Calculations on a slab model of the orthorhombic Pca21 HfO2 (001) surface (free-standing, 8 cation layers) (c-axis polarization, per 26 Å² cell: 1 extra OH⁻ on the positive side, 1 extra H⁺ on the negative side) with r²SCAN+rVV10 (remark: not checked against measurements) yield a cation-plane spacing d(7–8), numbered inwards from the face at the positive end of the polarisation of 2.487 Å.

With r²SCAN+rVV10, we obtain for a slab model of the orthorhombic Pca21 ZrO2 (101) surface (free-standing, 8 cation layers) (biaxially strained by -3%, positive and negative faces capped with OH⁻ and H⁺ respectively, 1 of each per 35 Å² cell, polar axis [001]) (remark: not checked against measurements) a cation-plane spacing d(7–8), numbered inwards from the face at the positive end of the polarisation of 1.721 Å.

With r²SCAN+rVV10, we obtain for a slab model of the orthorhombic Pca21 Hf0.5Zr0.5O2 (101) surface (free-standing, 8 cation layers) (polar axis c, Hf and Zr in alternate planes, at -1.5% biaxial strain, with 1 × (OH⁻ added on the positive face and H⁺ added on the negative face) per 36 Å² cell) (remark: not checked against measurements) a cation-plane spacing d(7–8), numbered inwards from the face at the positive end of the polarisation of 1.669 Å.